{"formula": "zinc-blende GaAs", "sg": "F-43m", "case": "B on As's site, charge 0, atom: Ga with 1 B at 2.09 Å and 3 As at 2.49 to 2.51 Å, 2.1 Å from the defect", "xc": "PBEsol ΔSCF on r2SCAN geometries", "remark": "such values missed their lab check, which had only other elements; one k-point can split like atoms by about 0.3 eV; less sure, as charge may have moved towards the hole", "Ga 2p core-level shift (CLS) referenced to the ideal bulk crystal [eV]": -0.40}
{"formula": "β-Ga2O3", "sg": "C2/m", "case": "Na on Ga's site, charge -2, on the Ga site with 6 O at 1.94 to 2.07 Å, atom: Ga with 6 O at 1.87 to 2.13 Å, 3.0 Å from the defect", "xc": "PBEsol ΔSCF on r2SCAN geometries", "remark": "such values missed their lab check, which had only other elements", "Ga 2p core-level shift relative to the same site in the perfect crystal [eV]": -0.92, "Ga 2p XPS chemical shift vs. the mean of all gallium sites in the defect-free crystal [eV]": -0.99}
{"formula": "amorphous In-Ga-Zn oxide (In:Ga:Zn = 1:3:2)", "case": "Ga atom (neighbours O at 1.83, 1.93, 1.95 and 2.01 Å; H at 1.81 Å; nearest metal Zn at 2.89 Å; 1.81 Å from the defect) at an O vacancy holding two H (charge +2; as one H on metal and a hydroxyl; the missing O was bonded to 2 In and 1 Ga; nearest metals Ga at 1.9 Å, In at 2.1 Å, In at 2.2 Å, Ga at 3.2 Å and Ga at 3.2 Å)", "xc": "r2SCAN ΔSCF", "remark": "not checked against measurements; a learned potential made the glass; without the cell's charged background, about 0.2 eV higher per unit of positive charge", "Ga 2p BE shift vs. mean Ga BE of the defect-free film [eV]": 0.83}
{"formula": "amorphous In-Ga-O with In:Ga = 1:1", "case": "Ga atom (with a share of the trapped electrons; neighbours O at 1.86, 1.91 and 1.93 Å; nearest metal Ga at 2.43 Å; 2.97 Å from the defect) at interstitial H (charge -1; as a hydroxyl; nearest metals Ga at 2.4 Å, In at 2.6 Å, Ga at 2.9 Å, Ga at 3.0 Å and Ga at 3.1 Å)", "xc": "LAK ΔSCF on r2SCAN geometries", "remark": "not checked against measurements; a learned potential made the glass; metals trap two of the electrons, and in HSE06 such forms are almost never as stable as charge +1; includes a lasting rearrangement of the glass; without the cell's charged background, about 0.2 eV higher per unit of positive charge", "Ga 2p BE shift vs. mean Ga BE of the defect-free film [eV]": -0.35}
{"formula": "low-density amorphous structure of InGaZnO₄ at 5.24 grams per cubic centimetre", "case": "Ga atom (neighbours O at 1.84, 1.85 and 1.94 Å; H at 1.58 Å; nearest metal Ga at 3.02 Å; 1.58 Å from the defect) at an O vacancy holding one H (charge -1; as H on metal; the missing O was bonded to 2 Ga and 1 Zn; nearest metals Ga at 1.8 Å, Zn at 2.0 Å, Ga at 2.8 Å, Zn at 3.1 Å and Zn at 3.6 Å)", "xc": "r2SCAN ΔSCF", "remark": "not checked against measurements; a learned potential made the glass; it may ionize in a larger cell; metals trap two of the electrons, and in HSE06 such forms are almost never as stable as charge +1; without the cell's charged background, about 0.2 eV higher per unit of positive charge", "Ga 2p BE shift vs. mean Ga BE of the defect-free film [eV]": 0.25}
{"formula": "amorphous In-Ga-Zn-O (In:Ga:Zn = 5:1:6)", "case": "Ga atom (neighbours O at 1.83, 1.89 and 1.89 Å; H at 1.62 Å; nearest metal Zn at 3.13 Å; 1.62 Å from the defect) at an O vacancy holding one H (charge -1; as H on metal; the missing O was bonded to 1 In, 1 Ga and 1 Zn; nearest metals Ga at 1.8 Å, Zn at 2.1 Å, In at 2.7 Å, In at 3.0 Å and Zn at 3.0 Å)", "xc": "HSE06 ΔSCF on r2SCAN geometries", "remark": "not checked against measurements; a learned potential made the glass; it may ionize in a larger cell; metals trap two of the electrons, and in HSE06 such forms are almost never as stable as charge +1; includes a lasting rearrangement of the glass; without the cell's charged background, about 0.2 eV higher per unit of positive charge", "Ga 2p BE shift vs. mean Ga BE of the defect-free film [eV]": 0.56}
{"formula": "amorphous In-Ga-Zn-O (In:Ga:Zn = 2:1:1)", "case": "Ga atom (neighbours O at 1.83, 1.87 and 1.92 Å; H at 1.60 Å; nearest metal In at 2.97 Å; 1.6 Å from the defect) at an O vacancy holding one H (charge +1; as H on metal; the missing O was bonded to 1 In, 1 Ga and 1 Zn; nearest metals Ga at 1.8 Å, In at 2.3 Å, Zn at 2.6 Å, Ga at 3.3 Å and Zn at 3.5 Å)", "xc": "r2SCAN ΔSCF", "remark": "not checked against measurements; a learned potential made the glass; without the cell's charged background, about 0.2 eV higher per unit of positive charge", "Ga 2p BE shift vs. mean Ga BE of the defect-free film [eV]": 0.36}
{"formula": "hexagonal GaN", "case": "defect pair of an Al substitutional on Ga and the N self-interstitial, charge -1, atom: Ga with 4 N at 1.80 to 1.96 Å, 1.8 Å from the defect", "xc": "PBEsol ΔSCF on r2SCAN geometries", "remark": "such values missed their lab check, which had only other elements", "Ga 2p core-level shift (CLS) referenced to the ideal bulk crystal [eV]": -0.82}
{"formula": "amorphous In-Ga-Zn-O (In:Ga:Zn = 1:2:1)", "case": "Ga atom (with a share of the trapped electrons; neighbours O at 1.87, 1.87 and 1.91 Å; nearest metal In at 2.67 Å; 1.76 Å from the defect) at an O vacancy (charge 0; the missing O was bonded to 1 In, 2 Ga and 1 Zn; nearest metals In at 1.4 Å, Ga at 1.8 Å, Zn at 2.5 Å, Ga at 2.5 Å and Ga at 3.5 Å)", "xc": "LAK ΔSCF on r2SCAN geometries", "remark": "not checked against measurements; a learned potential made the glass", "Ga 2p BE shift vs. mean Ga BE of the defect-free film [eV]": -0.45}
{"formula": "amorphous In-Ga oxide (In:Ga = 2:1)", "case": "random atom, defect-free", "xc": "r2SCAN ΔSCF", "remark": "not checked against measurements; a learned potential made the glass", "mean Ga 2p core-level binding-energy shift over 4 sites (relative to the Ga mean in the defect-free film) [eV]": 0.03, "Ga 2p core-level shift (CLS) from the mean Ga 2p BE of the defect-free film, minimum across 4 sites [eV]": -0.14, "Ga 2p core-level binding energy shift relative to the Ga average in the defect-free film (maximum over 4 sites) [eV]": 0.24, "site-to-site variation (1σ) in the Ga 2p core-level shift across 4 sites [eV]": 0.16, "mean In 3d core-level binding-energy shift over 4 sites (relative to the In mean in the defect-free film) [eV]": -0.06, "In 3d core-level shift (CLS) from the mean In 3d BE of the defect-free film, minimum across 4 sites [eV]": -0.10}